formula & system & theory & remark & result \\
\hline
an O vacancy with added N near the interface of amorphous SiO2 on amorphous InGaZnO4 (model 2) & 2.3 Å into the amorphous InGaZnO4 from interface 1 & HSE06 & one site in one model; a metastable level; the glass itself may hold the carrier; a nearby site is lower; a lower state of another sort isn't counted; includes a wider rearrangement of the stack; an unsure charge correction; this method missed its lab check & ε(+4/+3) − E_VBM, a-InGaZnO₄ 2.33 eV \\
O_i point defect near the interface of a-HfO₂ on a-InGaZnO₄ & 1.1 Å into the amorphous HfO2 from interface 2, bonded to 1 Hf + 1 O + 1 Zn at charge +2, bonded to 3 Hf at charge -2 & TASK & one site in one model; a metastable level in HSE06; the glass itself may hold the carrier; its depth differs with its charge; the same calculation in HSE06 missed its lab check & ε(+2/+1) − E_VBM, a-InGaZnO₄ 0.52 eV \\